Cu2BaGeSe4 [P3_121] / DFT (r2SCAN) / clamped-ion permittivity ε∞ computed with the r2SCAN functional: 8.68
Sn2SeS [Pmc2_1] / DFT (r2SCAN) / clamped-ion permittivity ε∞ computed with the r2SCAN functional: 13.86
LiCu2TaSe4 [P-42m] / DFT (r2SCAN) / clamped-ion permittivity ε∞ computed with the r2SCAN functional: 5.16
delafossite ScAgO2 / DFT (r2SCAN) / clamped-ion permittivity ε∞ computed with the r2SCAN functional: 5.38